Simulation summary

| Crystal | Space group | experiment | Method | Formation energy from the elements [eV/atom] |
|---|---|---|---|---|
| cubic CuAu3 | Pm-3m | CuAu3 (phase not stated): formation enthalpy -16.1 kJ/mol (298 K) | SevenNet-0 (machine-learned potential) | 0.0 |